Formula  Case  Theory  Remark  Result
amorphous HfOF2  reaction HfCl2* + F* + SiCl4(g) → HfCl3* + SiFCl3(g) at a top Hf atom (originally bonded to 6 F), 1.39 nm² cell  r2SCAN+rVV10  not checked against measurements; one site of one small amorphous model  reaction energy for uptake of the ligand -0.23 eV
surface reaction SiHF3* → SiF3* + H* on the Si-terminated IrSi(011) surface (axes b < a < c)  -  r2SCAN+rVV10//rev-vdW-DF2  the same calculation in rev-vdW-DF2 missed its lab check  E_a from the adsorbed reactant 0.02 eV; TS energy vs. gas-phase reactant -0.30 eV
hexagonal La2O3  interstitial argon (Ar_i)  DFT-HSE06  the carriers may be the host's own; a lower state may be missing; a further charge may be stable; this method missed its lab check  lowest value of q among the stable charge states 0.00 e
fully passivated Si(100)-2×1 with one OH on each dimer atom along one side of the row and one H on each along the other  band of the Si-H stretch of SiH bonded to three Si (2 modes per cell) at the reacting site before the step O-H* + MoO2Cl2 → O-MoO2Cl* + HCl, 1.2 nm² per periodic cell  r2SCAN+rVV10  -  intensity-weighted mean harmonic frequency 2150 1/cm; Morse estimate of the anharmonic vibrational wave number 2069 1/cm; harmonic frequency of the deuterated isotopologue (D replacing H) 1546 1/cm
cubic BN  substitutional carbon impurity at the boron site (CB)  DD-RSH-CAM  this method missed its lab check  (1+/1-) transition level above the valence band 5.65 eV; (1+/1-) transition level below the conduction band 0.90 eV
wurtzite-structure GaN containing 25 at.% calcium and 25 at.% zirconium relative to total cations  0 GPa, one Ga24Ca12Zr12N48 quasirandom supercell, spatially uniform +P to −P switching through P6_3/mmc  r2SCAN+rVV10  not checked against measurements  polarisation switching barrier 126.1 meV per formula unit; ΔE(reversed − initial), same dopant site occupancy -4.3 meV per formula unit; ferroelectric polarization P_s along c, half of the total reversal 2P_s 95.3 μC/cm²
the aqueous equilibrium [Bi(H2O)8]³⁺ + C6H5O7³⁻ ⇌ [Bi(C6H5O7)(H2O)4] + 4 H2O  ligand, in any protonation state: citrate  LC-ωPBE-D3(BJ)/SMD//B3LYP-D4 with no outer waters  the same calculation in ωB97M-V/SMD missed its lab check; the method's mean absolute error on like measurements is 8.8 log units  binding constant expressed as log10 K at 25 °C 34.5
an isolated pair of neutral Ca and Mo atoms  lowest electronic state found, head-on collision, by centre-of-mass energy  scalar-relativistic PBE0  not checked against measurements  distance of closest approach at 1 eV 2.194 Å; distance of closest approach at 3 eV 1.854 Å; distance of closest approach at 10 eV 1.560 Å; distance of closest approach at 30 eV 1.320 Å; distance of closest approach at 100 eV 1.041 Å; distance of closest approach at 300 eV 0.807 Å